Computed values

Within r2SCAN+rVV10, an O atom (bonded to C, and to Zr of the surface) of intact adsorbed CoCp(CO)2 on hydroxylated monoclinic ZrO2(-111), with 4.5 bridging OH per nm² (coverage 0.75 per nm²) is found to have a d(O–C) of 1.16 Å, a bond length between adsorbate O and surface Zr of 2.68 Å and a height h above the top non-H atom of the adsorbate-free slab of 1.4 Å.